First-principles data

MS0 predicts that Ba3Hf3AsP5 (Cm, no. 8) (remark: doubtful: it includes the strain energy of another functional's geometry) has a formation energy referenced to the R-3m phases of BaHfAs2 and BaHfP2 of 1.410 meV per atom.